First-principles data

When AuCu3-type ScIn3 (space group Pm-3m) is calculated with DFT-r2SCAN, the 300 K resistivity of 8-nm-wide square nanowires calculated with the r²SCAN functional is 30.8 μΩ-cm.
We ran DFT-r2SCAN on NiH (space group P63/mmc) and found that its 300 K resistivity of 8-nm-wide square nanowires calculated with the r²SCAN functional is 12.7 μΩ-cm.
When Cu4KRbSi2 (space group R-3m, rhombohedral) is calculated with DFT-r2SCAN, the 300 K resistivity of 8-nm-wide square nanowires calculated with the r²SCAN functional is 20.7 μΩ-cm.
When Hg2MgLi (space group P4/mmm, tetragonal) is calculated with DFT-r2SCAN, the 300 K resistivity of 8-nm-wide square nanowires calculated with the r²SCAN functional is 15.2 μΩ-cm.
When AlCd4Sc2Li (space group P4/mmm, tetragonal) is calculated with DFT-r2SCAN, the 300 K resistivity of 8-nm-wide square nanowires calculated with the r²SCAN functional is 24.7 μΩ-cm.
When Be3Ni4Si3 (space group P-3m1, trigonal) is calculated with DFT-r2SCAN, the 300 K resistivity of 8-nm-wide square nanowires calculated with the r²SCAN functional is 17.0 μΩ-cm.
When Sc5N4S (space group R-3m, rhombohedral) is calculated with DFT-r2SCAN, the 300 K resistivity of 8-nm-wide square nanowires calculated with the r²SCAN functional is 42.0 μΩ-cm and the ρph(300 K) × density is 113.0 μΩ cm g/cm³.
When AlAgNa (space group Cmcm, orthorhombic) is calculated with DFT-r2SCAN, the 300 K resistivity of 8-nm-wide square nanowires calculated with the r²SCAN functional is 14.7 μΩ-cm.
When SnSc3N (space group Pm-3m, cubic) is calculated with DFT-r2SCAN, the 300 K resistivity of 8-nm-wide square nanowires calculated with the r²SCAN functional is 53.8 μΩ-cm.
When Sn4Sb3 (space group R-3m, rhombohedral) is calculated with DFT-r2SCAN, the 300 K resistivity of 8-nm-wide square nanowires calculated with the r²SCAN functional is 31.4 μΩ-cm.
We ran DFT-r2SCAN on YPd2Be5 (space group P-6m2) and found that its 300 K resistivity of 8-nm-wide square nanowires calculated with the r²SCAN functional is 38.1 μΩ-cm.
When Tl2Sb (space group P-62m, hexagonal) is calculated with DFT-r2SCAN, the 300 K resistivity of 8-nm-wide square nanowires calculated with the r²SCAN functional is 152.1 μΩ-cm.
When Pd2Sr2Li (space group Immm, orthorhombic) is calculated with DFT-r2SCAN, the 300 K resistivity of 8-nm-wide square nanowires calculated with the r²SCAN functional is 17.0 μΩ-cm.
When AuPtSbTe3 (space group P3m1, trigonal) is calculated with DFT-r2SCAN, the 300 K resistivity of 8-nm-wide square nanowires calculated with the r²SCAN functional is 49.6 μΩ-cm.
When TiMg2B6 (space group P6/mmm, hexagonal) is calculated with DFT-r2SCAN, the 300 K resistivity of 8-nm-wide square nanowires calculated with the r²SCAN functional is 20.9 μΩ-cm.
When CaBeSi (space group P-6m2) is calculated with DFT-r2SCAN, the 300 K resistivity of 8-nm-wide square nanowires calculated with the r²SCAN functional is 49.0 μΩ-cm.
We ran DFT-r2SCAN on MgPd2Cd2 (space group I4/mmm) and found that its 300 K resistivity of 8-nm-wide square nanowires calculated with the r²SCAN functional is 18.0 μΩ-cm.
When rock salt SnSb is calculated with DFT-r2SCAN, the 300 K resistivity of 8-nm-wide square nanowires calculated with the r²SCAN functional is 17.0 μΩ-cm.
We ran DFT-r2SCAN on AlLu3N (space group Pm-3m, cubic) and found that its 300 K resistivity of 8-nm-wide square nanowires calculated with the r²SCAN functional is 57.6 μΩ-cm.
When CdPt2Sr2 (space group Immm, orthorhombic) is calculated with DFT-r2SCAN, the 300 K resistivity of 8-nm-wide square nanowires calculated with the r²SCAN functional is 24.6 μΩ-cm.
When Li2PtP (space group R-3m) is calculated with DFT-r2SCAN, the 300 K resistivity of 8-nm-wide square nanowires calculated with the r²SCAN functional is 19.9 μΩ-cm.
When LaGa2Al2 (space group I4/mmm) is calculated with DFT-r2SCAN, the 300 K resistivity of 8-nm-wide square nanowires calculated with the r²SCAN functional is 27.9 μΩ-cm.
We ran DFT-r2SCAN on Hg3Pd5 (space group Cmmm, orthorhombic) and found that its 300 K resistivity of 8-nm-wide square nanowires calculated with the r²SCAN functional is 22.3 μΩ-cm.
We ran DFT-r2SCAN on AuPd2Ca2 (space group Immm, orthorhombic) and found that its 300 K resistivity of 8-nm-wide square nanowires calculated with the r²SCAN functional is 20.4 μΩ-cm.
When CoTe2 (space group R-3m, rhombohedral) is calculated with DFT-r2SCAN, the 300 K resistivity of 8-nm-wide square nanowires calculated with the r²SCAN functional is 42.5 μΩ-cm.
We ran DFT-r2SCAN on Ga3Ni2 (space group P-3m1, trigonal) and found that its 300 K resistivity of 8-nm-wide square nanowires calculated with the r²SCAN functional is 18.9 μΩ-cm.
When PdLi2P (space group R3m, rhombohedral) is calculated with DFT-r2SCAN, the 300 K resistivity of 8-nm-wide square nanowires calculated with the r²SCAN functional is 22.4 μΩ-cm.
When AlTiB4 (space group P6/mmm, hexagonal) is calculated with DFT-r2SCAN, the 300 K resistivity of 8-nm-wide square nanowires calculated with the r²SCAN functional is 22.9 μΩ-cm.
When AlBe3MgLi (space group R3m, rhombohedral) is calculated with DFT-r2SCAN, the 300 K resistivity of 8-nm-wide square nanowires calculated with the r²SCAN functional is 27.9 μΩ-cm.
We ran DFT-r2SCAN on Co2KP2 (space group I4/mmm, tetragonal) and found that its 300 K resistivity of 8-nm-wide square nanowires calculated with the r²SCAN functional is 23.0 μΩ-cm.
When Pt2LaSrSb2 (space group P-6m2, hexagonal) is calculated with DFT-r2SCAN, the 300 K resistivity of 8-nm-wide square nanowires calculated with the r²SCAN functional is 42.3 μΩ-cm.
When AlCuPtNi (space group P4/nmm, tetragonal) is calculated with DFT-r2SCAN, the 300 K resistivity of 8-nm-wide square nanowires calculated with the r²SCAN functional is 15.3 μΩ-cm.